Calculated properties

1. O-precovered W(110) (θ = 0.5 ML, threefold hollows, 2×1 structure), reaction BuSH → SBu* + H* (by S-H scission, on the surface's metal atoms; BuSH = butanethiol), 1.13 nm² supercell: rev-vdW-DF2//r2SCAN+rVV10 (remark: not checked against measurements) energy change from isolated reactants to adsorbed products, surface annealed -2.39 eV
2. the gas-phase reaction Mo(CO)5 + Si(OH)(CH3)(OSiH3)2 → MoH(OSi(CH3)(OSiH3)2)(CO)5, second reactant: a molecular model of a silanol beside a methyl; surface modeled: a low-k organosilicate: PBE0-D3(BJ)//ωB97X-D3(BJ) (remark: not checked against measurements; the product's new H bridges the metal and a ligand's carbon) enthalpy of reaction at 298 K 21.1 kJ mol⁻¹
3. β-Si3N4, osmium substitutional on silicon, spin magnetic moments of 1 and 0 μB in charge states -5 and -6, respectively: DD-r2SCAN (remark: an unsure charge correction) total mass-weighted distortion ΔQ (-5/-6) 1.21 amu^½ Å, peak atomic displacement for the -5/-6 charge-state pair 0.09 angstrom
4. amorphous InGaZnO4 cooled from the melt at 270 K/ps, O atom (bonded to 3 In and 1 Ga; 3.32 Å from the defect) at interstitial H (charge -1; as H on metal; nearest metals In at 1.8 Å, In at 1.9 Å, In at 2.6 Å, Zn at 3.2 Å and In at 3.6 Å): DFT-r2SCAN (remark: not checked against measurements; a learned potential made the glass; usually not the lowest form at this charge; without the cell's charged background, about 0.2 eV higher per unit of positive charge; with the core hole its sign may differ) O 1s XPS binding energy shift (initial-state approximation) referenced to the mean of all O sites in the defect-free film 0.52 eV, ΔEB(O 1s, initial state) with respect to the same site in the defect-free cell 0.07 eV
5. amorphous SiO2 with 4.1 OH per nm², etch step (*O)3SiF + HF(g) → (*O)2SiF2 + *OH (HF breaking the Si-O back bond, with a neighbouring group of the surface as the proton's relay), at a site where one Si atom starts bonded to F at 1.58, O at 1.60, O at 1.61, O at 1.63 Å, 1.45 nm² cell: ωB97M-V//r2SCAN+rVV10 (remark: not checked against measurements; one patch of a glass that a learned potential made; one site of one small amorphous model; the reference surface relaxed to a lower form; the surface is metastable, as it has a lower form) adsorption energy before reaction (negative if bound) -0.53 eV, E(product) − E(separated reactants) -1.34 eV
6. gaseous Al(CH3NCH2)(N(CH3)2)2: ωB97M-V//ωB97X-D3(BJ) GS spin multiplicity 2
7. Si adatom on the mixed Rh/Si-terminated RhSi(101) surface (MnP structure), outermost atoms shifted to the lowest-energy configuration found without enlarging the as-cut cell: DFT-r2SCAN (remark: this method missed its lab check on pure metals' adatoms) migration barrier along [010] 0.36 eV, Ea of diffusion ∥ [010], formation energy included, stoichiometric crystal at 300 °C 1.36 eV, Em along [010] (from the lowest metastable state on the path) 0.10 eV
8. rock-salt TiN (space group Fm-3m): DFT-PBEsol cell parameter a 4.204 angstrom; vs experimental value: a = 4.24 Å (fcc, bulk)
9. CuAl2 (space group I4/mcm, tetragonal), one S atom captured by the Cu monovacancy, 5 Al and 1 Cu around S, after a single Al atom has migrated from its regular site to one normally occupied by Cu: RPBE on rescaled r2SCAN geometries (remark: not checked against measurements) binding energy Eb between the vacancy and the S interstitial (zero-point vibrations omitted, positive if binding is favourable) 0.45 eV, trapping energy of interstitial sulfur at the vacancy (positive if trapping is favourable, including r2SCAN zero-point energy) 0.47 eV
10. NiAl (space group Pm-3m, cubic), isolated 0.41 nm thick (111) slab, 5 atomic layers, Al-terminated on both sides, T = 300 K, transport along [10-1]: PBEsol on rescaled r2SCAN geometries (remark: not checked against measurements) ballistic conductance per unit width for a Fermi level shift of -0.2 eV 6.21 G₀/nm, ballistic conductance per unit width for a Fermi level shift of -0.1 eV 5.67 G₀/nm, ballistic conductance per unit width for a Fermi level shift of +0.1 eV 4.11 G₀/nm, ballistic conductance per unit width for a Fermi level shift of +0.2 eV 3.32 G₀/nm
11. TiSi2 (space group Fddd, orthorhombic), molybdenum at an interstitial site: optB86b-vdW on r2SCAN geometries (remark: not checked against measurements; it pushes an atom of Ti off its site) Mo defect formation energy (reference: elemental bulk Mo) 2.70 eV
12. Ge, substitutional sulfur dopant, q = +1, 1 unpaired spin, defect density 1e20 cm⁻³, without phonon-carrier scattering: PBEsol (partly with r2SCAN force constants) + T-matrix and Boltzmann transport (remark: the same calculation in r2SCAN missed its lab check on dopants that give free carriers; leaves out scattering by the defect's spin or reorientation; from a small supercell, whose images affect the defect strongly; the host's gap nearly or wholly closes in this functional; sensitive to a small gap between the defect's levels) lattice thermal conductivity (LTC) at T = 200 K 45.9 W/(m·K), lattice thermal conductivity (LTC) at T = 400 K 25.6 W/(m·K), lattice thermal conductivity (LTC) at T = 600 K 17.4 W/(m·K)
13. a-HfO2 slab with 6.7 surface OH per nm², reaction [C2H5S]* + HfCl4 → Cl* + [C2H5S]HfCl3 at a full inhibitor layer of ethanethiol (bound by EtSH + OH* → C2H5S* + H2O; 3.3 per nm²), less one molecule per cell,, 1.19 nm² supercell: r2SCAN+rVV10 (remark: not checked against measurements; from a constrained structure, not a true saddle; one patch of a glass that a learned potential made; the true top may be higher) ETS − E(separated reactants) -0.98 eV, activation energy Ea referenced to the adsorbed state 1.10 eV
14. the reaction Pt(CH3)2(CO)* → Pt(CH3)2* + CO* on Si-terminated PtSi(011) (axes b < a < c): optB88-vdW//rev-vdW-DF2 (remark: the same calculation in rev-vdW-DF2 missed its lab check) activation barrier relative to the adsorbed reactant 0.33 eV
15. reaction Ru(EtCp)(dmpd)* + O* → Ru(dmpd)* + cyclo[C(CH2CH3)(O)CHCHCHCH]* on Ru(0001), dmpd: 2,4-dimethylpentadienyl: rev-vdW-DF2 (remark: this method puts whole depositions too far uphill; an adsorbed state has a lower form, perhaps behind a barrier) reaction energy for separately adsorbed reactants and products -1.01 eV
16. reaction Ir(Cp)* → Ir* + (Cp)* on Ir(111): harmonic transition-state theory on RPBE//rev-vdW-DF2 (remark: DFT didn't follow the whole path) log10 of the rate constant of the forward reaction in s⁻¹ at 200 °C -8.7, log10 of the rate constant of the forward reaction in s⁻¹ at 300 °C -5.4, log10 of the rate constant of the forward reaction in s⁻¹ at 400 °C -3.0, log₁₀(k_−1/s⁻¹), reverse step, per site with θ = 1 for each reacting adsorbate, T = 300 °C 7.3